Calculated properties

Calculations on non-crystalline Co2Si (melt-quenched, aligned starting moments) with DFT-PBEsol (remark: a learned potential made the glass) yield a density of 7.60 g/cm³ and a volume change from the Pnma crystal with as many atoms (uncertain by 0.5 points or more) of 4.0 %.

Calculations on an ordered monolayer of the aminosilane C10H17NSi (O-H* + R-SiMe2(NMe2) → O-SiMe2R* + HNMe2, R = phenyl) on 4H-SiC(0001) with one OH on every top-layer Si atom (packing density 3.05 molecules/nm², 2 per supercell) with rev-vdW-DF2 (remark: not checked against measurements; on the hexagonally stacked one of this polytype's two terraces) yield a reaction energy per molecule (from the uncoated surface and the gas, negative if favourable) of 0.00 eV and a reaction energy per area (from the uncoated surface and the gas, negative if favourable) of 0.0 eV/nm².

Calculations on tetragonal (P42/nmc) HfO2:La with La at a cation-site fraction of 12.5% and compensating V_O at an O-site fraction of 3.12% (coherent with the (001) plane of the polar phase at +2% biaxial strain, in its own most stable orientation, one SQS supercell (Hf28La4O62)) with r²SCAN+rVV10 (remark: the tetragonal cell is distorted, and is tetragonal only on average) yield a mean Born effective charge of La of 4.21 e, a mean Born effective charge of Hf of 5.15 e and a mean Born effective charge of O of -2.60 e.

Calculations on the band of the bend of OH bonded to Hf (one mode per cell) at the reacting site before the step O-H* + SiH3(NSi2H6) → O-SiH3* + disilazane on hydroxylated monoclinic HfO2(-111), with 2.3 terminal OH and 2.3 bridging OH per nm² (1.3 nm² cell) with DFT-PBEsol (remark: not checked against measurements) yield an infrared intensity (per cell, field normal to the surface) of 16 km/mol.

Calculations on a Si dangling bond (backed by three Si) with added SH near the interface of HfSiO4 on Si(001) (0.6 Å into the Si from interface 2, the lower (001) face of Si against HfSiO4) with HISS (remark: one site in one model; the site was built around H, so may be tight; a lower structure may be missing; its depth differs with its charge; not checked against measurements) yield a binding energy (positive if bound) relative to a free SH radical (charge 0 before and after) of 2.95 eV, a binding energy (positive if bound) relative to a free SH radical (Fermi level at the VBM of Si) of 2.75 eV, a binding energy (positive if bound) relative to a free SH radical (Fermi level at mid-gap of Si) of 2.95 eV and a binding energy (positive if bound) relative to a free SH radical (Fermi level at the CBM of Si) of 2.75 eV.

With r²SCAN on r²SCAN+rVV10 geometries, we obtain for a surface O atom (bonded to H and 2 Mo; donating an H bond to O; 0.5 Å above the adsorbate-free surface's top heavy atom) beside reacted BuPO3H2 (split into C4H10O3P (on Mo) and H (on O)) on Mo(110) slab with a p(2×1) array of O adatoms in threefold-coordinated hollows (½ monolayer) (surface concentration Γ = 0.55 nm⁻²) (remark: other products may be lower) a Bader charge of O (ground state) of -1.23 e and a Bader charge of O (with the core hole, counting its charge) of -0.82 e.

With PBEsol ΔSCF on r²SCAN+rVV10 geometries, we obtain for a Ta atom (in Cl4Ta; bonded to 4 Cl, and to 2 O of the surface) of reacted TaCl5 (split into Cl4Ta (on O and Zn) and Cl (on Zn)) on hydroxylated wurtzite ZnO(0001), with 5.6 bridging OH per nm² (coverage 0.92 per nm²) (remark: not checked against measurements; the slab has an unscreened polarization field; other products may be lower; less sure, as electrons probably drifted into a level that the hole pulls down; less sure for a transition metal in a compound) a core-level Ta 4f7/2 binding-energy shift (relative to Ta bonded to 5 Cl in gaseous TaCl5) of -4.24 eV.

Calculations on a C atom (in C2H5Zn; bonded to 3 H and C) of the adsorbed product of the step ZnEt2 → ZnEt* + Et* on adsorbate-free Cu (110) facet (surface concentration Γ = 0.93 nm⁻²) with r²SCAN ΔSCF on r²SCAN+rVV10 geometries (remark: its lab check passed, but had no case like this; the product may have lower forms) yield a core-level C 1s binding energy (from the Fermi level, calibrated to one measured line) of 284.25 eV.

Calculations on an O atom (bonded to 2 In and 2 Zn; 2.98 Å from the defect) at an O vacancy (charge 0; the missing O was bonded to 2 In and 2 Zn; nearest metals In at 1.5 Å, Zn at 1.9 Å, Zn at 2.4 Å, In at 2.5 Å and Zn at 2.9 Å) in amorphous ternary oxide containing indium and zinc in a mole ratio of 1 to 2 with HSE06 on r²SCAN geometries (remark: such values missed their lab check; a learned potential made the glass; includes a lasting rearrangement of the glass) yield a quadrupole coupling C_Q of ¹⁷O of 3.51 MHz.

With transition-state theory on HSE06-D3(BJ)//r²SCAN+rVV10, we obtain for the reaction O-Cu(hfac)* + H2O → O-Cu(OH)* + Hhfac (co-reactant's ligand exchange; following O-H* + Cu(hfac)2 → O-Cu(hfac)* + Hhfac; the grafted Cu is bonded to one O of the surface) on OH-terminated α-cristobalite SiO2(101), 4.9 single SiOH/nm² (lateral cell area of 1.63 nm²) (remark: r2SCAN+rVV10 missed its lab check on barriers; a higher saddle may lie on the way; the products lie above the transition state) a log10 of the rate constant of crossing the barrier in s⁻¹ (from the adsorbed state, 400 °C) of 3.7.

Calculations on an α-In2Se3-type monolayer of AlGaSSe2 (Se-Al-S-Ga-Se from the bottom) (the polar form is the one with its fourfold metal below, in a form with sixfold metals and the middle anion centred (AbCaB), on the polar form's lattice) with DFT-PBEsol (remark: not checked against measurements) yield an energy relative to the polar form of 223.23 meV per 5-atom cell.

Calculations on a Zr dopant on an Al site neighboring a N monovacancy (Zr_Al–V_N) in w-AlN (charge +1, spin 1/2, about Cs symmetry, nucleus: Zr with 4 N at 2.04 to 2.79 Å, part of the defect and with the most spin) with r²SCAN on HSE06 geometries yield a net spin on the atom (in its Voronoi cell) of 0.446 electrons.

Calculations on a free-standing 0.57 nm thick (001) film of PTa (I41md) (4 atomic layers thick, inequivalent surfaces, Ta-terminated top covered by an ordered oxygen overlayer at 9 atoms nm⁻²) with PBEsol + non-self-consistent spin-orbit coupling on rescaled r²SCAN geometries yield a density of states at the Fermi level (per atom of the conductor) of 0.336 states/(eV atom).

With r²SCAN+rVV10, we obtain for adsorbed NF3 on θ-phase TaN(0001) with every next-layer N site taken by NH (coverage 1.12 × 10¹⁴ cm⁻², molecular state) (remark: an idealized termination; at best metastable, as a reacted form is lower in r2SCAN+rVV10) a shortest nonbonded distance from adsorbate F to surface H of 2.57 Å and a largest change in F-N bond length on adsorption of 0.002 Å.

With LAK on r²SCAN geometries, we obtain for an O atom (bonded to 2 In and 1 Ga; 1.74 Å from the defect) at interstitial H (charge +1; as a hydroxyl; nearest metals Zn at 2.4 Å, Ga at 2.5 Å, Zn at 2.5 Å, In at 2.9 Å and In at 3.1 Å) in a-In–Ga–Zn–O with cation ratio In:Ga:Zn = 3:2:1 (remark: such values missed their lab check; a learned potential made the glass; the sign means little, as η is near 1) a quadrupole coupling C_Q of ¹⁷O of 4.75 MHz.

With binary-encounter-Bethe (BEB) theory on G0W0 levels//ωB97X-D3(BJ), we obtain for gaseous B(NH3) (name: ammineboron) (remark: not checked against measurements) an electron energy at the peak of the ionization cross section of 58 eV.